DFT results

According to GGA-PBEsol, the (110) surface of TaW3 in Fm-3m (6.7 Å film) has an avg. NN distance r_NN of 2.700 Å, a height difference between the highest and lowest nuclei in the film of 4.546 Å and a shortest interatomic distance d_min of 2.680 Å.
According to SCAN, a (010) film of SiO2 (about 9 Å thick) has a calculated E_g of 2.09 eV.